gas-phase reaction RuCpEt(CO)2 → RuCp(CO)2 + Et
functional: a collision-limit estimate on ωB97M-V//PBE0-D3(BJ)
remark: not checked against measurements
upper bound on log10(k∞/s⁻¹) at 200 °C: -3.9
upper bound on log10(k∞/s⁻¹) at 300 °C: 0.3
upper bound on log10(k∞/s⁻¹) at 400 °C: 3.2

gas-phase reaction MoO2 → MoO + O
functional: a collision-limit estimate on ωB97M(2)//PBE0-D3(BJ)
remark: not checked against measurements
upper bound on log10(k∞/s⁻¹) at 200 °C: -54.4
upper bound on log10(k∞/s⁻¹) at 300 °C: -41.9
upper bound on log10(k∞/s⁻¹) at 400 °C: -33.2

gas-phase reaction Co(SiH3)(CO)4 → Co(SiH3)(CO)3 + CO
functional: a collision-limit estimate on ωB97M-V//PBE0-D3(BJ)
remark: not checked against measurements
upper bound on log10(k∞/s⁻¹) at 200 °C: 3.2
upper bound on log10(k∞/s⁻¹) at 300 °C: 5.8
upper bound on log10(k∞/s⁻¹) at 400 °C: 7.6

gas-phase reaction InH2(vinyl) → InH2 + vinyl
functional: a collision-limit estimate on r2SCAN-D4//PBE0-D3(BJ)
remark: not checked against measurements
upper bound on log10(k∞/s⁻¹) at 200 °C: -12.3
upper bound on log10(k∞/s⁻¹) at 300 °C: -7.0
upper bound on log10(k∞/s⁻¹) at 400 °C: -3.3

the gas-phase reaction CoCp(CO)(PEt3) → CoCp(CO) + PEt3
functional: a collision-limit estimate on CCSD(T)//PBE0-D3(BJ)
remark: not checked against measurements; a large T1 diagnostic
upper bound on log10(k∞/s⁻¹) at 200 °C: -1.2
upper bound on log10(k∞/s⁻¹) at 300 °C: 2.6
upper bound on log10(k∞/s⁻¹) at 400 °C: 5.3

gas-phase reaction NbCl5(PH3) → NbCl5 + PH3
functional: a collision-limit estimate on PBE0-D3(BJ)
remark: not checked against measurements
upper bound on log10(k∞/s⁻¹) at 200 °C: 10.9
upper bound on log10(k∞/s⁻¹) at 300 °C: 12.1
upper bound on log10(k∞/s⁻¹) at 400 °C: 12.9

the gas-phase reaction ScF → Sc + F
functional: a collision-limit estimate on ωB97M(2)//PBE0-D3(BJ)
remark: not checked against measurements; a ground state's spin is unsure
upper bound on log10(k∞/s⁻¹) at 200 °C: -49.1
upper bound on log10(k∞/s⁻¹) at 300 °C: -37.8
upper bound on log10(k∞/s⁻¹) at 400 °C: -29.8

gas-phase reaction HfCl3(OtBu) → HfCl3 + OtBu
functional: a collision-limit estimate on CCSD(T)//PBE0-D3(BJ)
remark: not checked against measurements
upper bound on log10(k∞/s⁻¹) at 200 °C: -40.7
upper bound on log10(k∞/s⁻¹) at 300 °C: -30.2
upper bound on log10(k∞/s⁻¹) at 400 °C: -22.9